First-principles data

r²SCAN+rVV10 with HSE06 band edges predicts that F on S's site in 3R-MoS2 (R3m) (site 3a at 0 0 0.42, in the growth that favours it most) has an energy of formation for net charge +1 with the electron chemical potential at the VBM of 0.74 eV, an energy of formation for net charge 0 with the electron chemical potential at the VBM of 1.43 eV and an energy of formation for net charge -1 with the electron chemical potential at the VBM of 2.77 eV.